formula  symmetry  case  theory  result
BiI3  P-31m  I vacancy  DD-RSH-CAM  (+1/-1) charge transition level above the VBM 1.95 eV; (+1/-1) charge transition level below the CBM 1.33 eV
Ni0.492Rh0.508  Fm-3m  random alloy  r²SCAN  heat of formation 0.04 eV/atom